DFT results

Formula; Space group; Case; Theory; Remark; Result
MnFe2GeN; I4/mcm, no. 140; -; GGA-PBEsol; not the ground state; "spin polarization P close to the Fermi level 25.53 %; polycrystalline shear modulus in the Voigt-Reuss-Hill approximation 108.2 GPa; polycrystalline Young's modulus (Hill) 282.6 GPa; second-order elastic constant C11 440.1 GPa; second-order elastic constant C12 181.7 GPa; second-order elastic constant C13 147.4 GPa"
Ba3Hf2VO9; P-3m1; neutral Hf interstitial, 30-atom cell; DFT-LDA; -; "spin polarization P close to the Fermi level 61.13 %; net spin magnetic moment per cell 3.926 μB; maximum site-projected spin moment 1.796 μB"
C14 Laves phase Ni2U; -; niobium replacing uranium (Nb_{U}), site fraction 1/12; GGA-PBEsol; -; spin polarization P close to the Fermi level 20.99 %
ReKBr6; R-3, no. 148; ruthenium replacing rhenium (Ru_{Re}), site fraction 1/4; GGA-PBEsol; -; spin polarization P close to the Fermi level 40.23 %
Pt3Fe; P63/mmc, no. 194; -; vdW-DF2; doubtful; spin polarization P close to the Fermi level -32.81 %
La5CuBi3; P63/mcm; Gd substituting for La (8-fold site), 1 in 20; HSE; -; "spin polarization P close to the Fermi level 7.56 %; maximum site-projected spin moment 7.715 μB"
gray tin (Sn); -; iron at a substitutional site (Fe_{Sn}), 6.25% Fe-doped; HSE; doubtful; spin polarization P close to the Fermi level 16.42 %
FeCrTa2; Pm-3m, no. 221; -; r²SCAN; doubtful: the run may have ended in a false, metastable or unconverged electronic or spin state; "spin polarization P close to the Fermi level 8.06 %; maximum site-projected spin moment 1.522 μB"
Ag5Cu3; C2/m; Co substituting for Cu (12-fold site), 1 in 9; BEEF-vdW; -; "spin polarization P close to the Fermi level -23.33 %; net spin magnetic moment per cell 1.66 μB; maximum site-projected spin moment 1.622 μB"
Au6NiPd (100); I4/mmm, no. 139; 4.0 Å thick film; HSE; doubtful; spin polarization P close to the Fermi level 1.89 %
NiPd5 (10-10); R32, no. 155; 6.7 Å thick film; r²SCAN; doubtful; spin polarization P close to the Fermi level -59.48 %
tetragonal Heusler SnRh2Fe (100); -; 8.2 Å thick film; DFT-LDA; doubtful; spin polarization P close to the Fermi level -45.30 %
NiMn3Ca2As4; P-4m2, no. 115; -; GGA-PBEsol; -; "spin polarization P close to the Fermi level -43.74 %; maximum site-projected spin moment 3.241 μB"
CrSnO2; R-3m; F substituting for O, 1 in 14; r²SCAN; -; "spin polarization P close to the Fermi level 6.95 %; net spin magnetic moment per cell 20.76 μB; maximum site-projected spin moment 2.638 μB"
AlRu4Ta3; R-3m, no. 166; manganese replacing tantalum (Mn_{Ta}) (8-fold site), site fraction 1/12; r²SCAN+rVV10; doubtful; "spin polarization P close to the Fermi level 8.64 %; net spin magnetic moment per cell 4.504 μB"
In5Cu; I4/mcm, no. 140; iron replacing copper (Fe_{Cu}), site fraction 1/4; GGA-PBEsol; -; "spin polarization P close to the Fermi level -16.46 %; net spin magnetic moment per cell 1.094 μB; maximum site-projected spin moment 1.528 μB"
NiO; Fm-3m, no. 225; indium replacing nickel (In_{Ni}), site fraction 1/16; r²SCAN; "not the ground state; doubtful"; spin polarization P close to the Fermi level -99.83 %
Mn2TaGe; P4/mmm, no. 123; -; DFT-LDA; doubtful: the average over energy may be far from the value at the Fermi level itself, and can even change the other way; spin polarization P close to the Fermi level -35.56 %
Ag3Ni3TeO8; C2/m; neutral Ni-on-Ag antisite (site 1 of 2), 30-atom cell; GGA-PBEsol; doubtful: the average over energy may be far from the value at the Fermi level itself, and can even change the other way; spin polarization P close to the Fermi level 77.17 %
Cr8V (100); I4/mmm, no. 139; 4.2 Å thick film; GGA-PBEsol; doubtful; "spin polarization P close to the Fermi level 19.88 %; maximum site-projected spin moment 1.984 μB"
Ga2Ti6C; Fm-3m, no. 225; silicon replacing gallium (Si_{Ga}), site fraction 1/8; GGA-PBEsol; doubtful: the average over energy may be far from the value at the Fermi level itself, and can even change the other way; spin polarization P close to the Fermi level -1.04 %
Fe4YbGe2 (100); P42/mnm, no. 136; 7.1 Å thick film; GGA-PBEsol; -; "spin polarization P close to the Fermi level -35.08 %; maximum site-projected spin moment 2.008 μB"
cubic NbBaO3; -; gadolinium replacing barium (Gd_{Ba}), site fraction 1/8; HSE; doubtful; "spin polarization P close to the Fermi level 5.24 %; net spin magnetic moment per cell 6.741 μB"
Ga2Fe2S5; P63/mmc, no. 194; freestanding sheet, 1-layer slab; r²SCAN; not the ground state; "spin polarization P close to the Fermi level -99.91 %; maximum site-projected spin moment 3.546 μB"